r2SCAN+D3(BJ)-ATM run on BaZrO3 (I4/mcm) finished: formation energy per atom = -3.64 eV per atom [expt.: BaZrO3 (cubic, Pm-3m): formation enthalpy = -1769 kJ/mol (298 K)]
MACE-MPA-0+D3(BJ) (machine-learned potential) run on Ca3SSe2 (P-3m1) finished: formation energy per atom = -2.19 eV per atom
r2SCAN+rVV10 run on PtNiAl2 (Fm-3m) finished: formation energy per atom = -0.86 eV per atom
HSE06 run on ScAsSe3 (P21/m) (remark: doubtful: it includes the strain energy of another functional's geometry) finished: formation energy per atom = -0.98 eV per atom